Calculated properties

La3CO2 (space group P-3m1) by DFT (r2SCAN) => bulk modulus 104 GPa
K2CaAu3As3 (space group P63/mmc) by DFT (r2SCAN) => bulk modulus 46 GPa
zinc tungsten oxide (Zn2WO4) (space group C2/c) by r2SCAN+U => bulk modulus 92 GPa
barium zirconium nitride (Ba2Zr6N9) (space group P-31m) by DFT (r2SCAN) => bulk modulus 153 GPa